Simulation summary

1. FeRh2Ir (space group No. 65): DFT (r2SCAN) quadrupole coupling size (Ir) 61.2 MHz, highest NQR line (Ir) 30.8 MHz
2. LaAgSb2 (space group P4/nmm), electrons: r2SCAN with spin–orbit coupling (remark: The undoped crystal's own electrons and holes change the coefficient by 10 μV/K or more up to 10²¹ per cm³ at 300 K, up to 10²¹ at 600 K and up to 10²¹ at 900 K, and the second set's often at heavier doping and lower temperature too. Those values, of which some even have their sign reversed, hang on the overlap, and on giving electrons and holes the same relaxation time. r2SCAN can close a real gap) Seebeck coefficient at 600 K (doping 1e+18 per cm³) -28 μV/K, Seebeck coefficient at 600 K (doping 1e+19 per cm³) -28 μV/K, Seebeck coefficient at 600 K (doping 1e+20 per cm³) -25 μV/K, Seebeck coefficient at 600 K (doping 1e+21 per cm³) -4 μV/K